amorphous mixed oxide of indium, gallium and zinc in the atomic proportions 3:2:1, O atom (neighbours Ga at 1.88 Å (which has 4 O), Zn at 2.01 Å (4 O), In at 2.38 Å (6 O), In at 2.51 Å (6 O); 3.45 Å from the defect) at an O vacancy holding one H (charge 0; as H on metal; the missing O was bonded to 4 In; nearest metals In at 2.1 Å, In at 2.1 Å, In at 2.1 Å, In at 2.6 Å and In at 2.9 Å) by HSE06 on r²SCAN geometries (remark: not checked against measurements; a learned potential made the glass; it may ionize in a larger cell; this form is never the stable one in HSE06) -> A_iso(¹⁷O) -88.0 MHz, principal ¹⁷O hyperfine coupling constant of smallest magnitude -70.0 MHz, principal ¹⁷O hyperfine coupling constant of intermediate magnitude -71.0 MHz, principal value of A(¹⁷O) with the largest magnitude -123 MHz
low-density a-InGaZnO4 model with ρ = 5.24 g·cm⁻³, O atom (bonded to 3 In and 1 Zn; 3.51 Å from the defect) at an O vacancy with one H 3.9 Å away (charge -1; as H on metal; the missing O was bonded to 2 In and 1 Ga; the metals nearest to the vacant site are In at 1.6 Å, In at 2.0 Å, In at 2.9 Å, In at 3.5 Å and Ga at 3.5 Å) by LAK on r²SCAN geometries (remark: such values missed their lab check; a learned potential made the glass; metals trap two of the electrons, and in HSE06 such forms are almost never as stable as charge +1) -> ¹⁷O quadrupolar coupling constant C_Q 1.78 MHz